DFT results

PBEsol run on centrosymmetric orthorhombic (Pbcn) HfO2 with Zn dopants on 9.38% of the metal sites and dopant-compensating vacancies on 4.69% of the O sites, zero stress, one Hf29Zn3O61 special quasirandom structure (SQS) (remark: not checked against measurements) finished: theoretical VBM–CBM gap (counting any defect levels) = 3.49 eV
r²SCAN run on low-density a-InGaZnO4 model with ρ = 5.24 g·cm⁻³, Zn atom (neighbours O at 1.91, 1.96, 2.00 and 2.29 Å; nearest metal Zn at 2.97 Å; 1.93 Å from the defect) at an O vacancy (charge +2; the missing O was bonded to 1 Ga and 2 Zn; nearest metals Zn at 1.9 Å, Zn at 2.0 Å, Ga at 2.2 Å, Zn at 3.3 Å and Ga at 3.5 Å) (remark: such values missed their lab check; a learned potential made the glass) finished: ⁶⁷Zn NQCC (C_Q) = 22.0 MHz, quadrupolar asymmetry = 0.27